Computed values

With RPBE, we obtain for O2 on clean ZrN(100) (undissociated, 0.73 molecules/nm²) a length of the shortest adsorbate-to-surface O-Zr bond of 2.07 Å.